CdSnAs$_2$(110)/ZnSnAs$_2$(110) heterojunction / r2SCAN+rVV10 with dielectric-dependent hybrid r2SCAN band edges (remark: not checked against measurements) / valence band step from ZnSnAs$_2$ to CdSnAs$_2$: 0.01 eV / conduction band step from ZnSnAs$_2$ to CdSnAs$_2$: -0.43 eV
Pnma BaCu2Se2(001) on P21/c Ba3P14(10-1) / r2SCAN+rVV10 with HSE06 band edges / valence band step from Ba$_3$P$_{14}$ to BaCu$_2$Se$_2$: 0.75 eV / conduction band step from Ba$_3$P$_{14}$ to BaCu$_2$Se$_2$: 0.00 eV
ScSi(111)/ZnSe$_2$(110) / r2SCAN+rVV10 (remark: this method failed a lab check: work of separation) / work per unit area to separate the interface into two free surfaces: 1.85 J/m²
largely disordered La$_3$W on a-HfO$_2$ / r²SCAN (remark: a learned potential made the glass; this method failed its lab check) / effective work function: 3.367 eV
Y$_5$Si$_3$(0001)/PdAs$_2$(111) / r2SCAN+rVV10 / work per unit area to separate the interface into two free surfaces: 3.45 J/m² / shortest interatomic distance across the interface: 2.45 Å / work function of Y$_5$Si$_3$ minus that of PdAs$_2$: -2.39 eV
LiGa(110) contact to Ca$_2$Si(011) / r2SCAN+rVV10 with HSE06 band edges (remark: this method failed a lab check: a barrier's change between two metals on one substrate) / Schottky barrier height for electrons: 0.54 eV / Schottky barrier height for holes: 0.14 eV
largely disordered Mg$_3$W on a-Al$_2$O$_3$, with 2 interfacial O atoms per nm² / r2SCAN with HSE06 band edges (remark: a learned potential made the glass; doubtful) / Schottky barrier height for holes: 4.911 eV
ZrB$_{12}$/α-Ga$_2$O$_3$(11-20) / r2SCAN with HSE06 band edges (remark: this method failed its lab check) / Schottky barrier height for electrons: -0.53 eV / Schottky barrier height for holes: 5.16 eV
RuSb$_2$(101)/PbS(100) heterojunction / r2SCAN+rVV10 with HSE06 band edges / valence band step from PbS to RuSb$_2$: 0.32 eV
WGe$_2$/InGaP$_2$(001) / r²SCAN / interface energy per unit area: 1.23 J/m²
PdGa on AlP(110) / r²SCAN / interface energy per unit area: 1.18 J/m²
1L WS$_2$ with an a-BeO overlayer / r²SCAN (remark: a learned potential made the glass; this method failed its lab check) / density of the insulating layer: 2.383 g/cm^3 / relative permittivity of the insulating film at optical frequencies: 2.650
RbDyS$_2$(10-14)/SiO$_2$(100) (I-42d) / r2SCAN+rVV10 / work per unit area to separate the interface into two free surfaces: 0.61 J/m² / shortest interatomic distance across the interface: 2.13 Å / interface dipole potential step ΔV: -2.10 eV
cubic CdS(110)/CuInSe$_2$(110) heterojunction / r2SCAN+rVV10 (remark: this method missed its lab check) / conduction band step from CuInSe$_2$ to CdS: 0.15 eV; vs lab value: the interface of CdS with CuInSe2: conduction band offset 0.31 eV (in size, (001) face, CdS on decapped CuInSe2(001), photoemission)
P4/mmm FePt(100) on C2/m Sc2Si2O7(110) / r2SCAN+rVV10 (remark: this method failed a lab check: work of separation) / work per unit area to separate the interface into two free surfaces: 1.15 J/m²
Cu$_3$Au(111) on a TeO$_2$(100) substrate / r2SCAN+rVV10 (remark: this method failed a lab check: a work of adhesion's change between two substrates) / reversible work per unit area to separate the interface into two free surfaces: 0.53 J/m² / metal–substrate work of adhesion W$_a$ (not exceeding 2σ_metal): 0.53 J/m² / Young's contact angle: 132 deg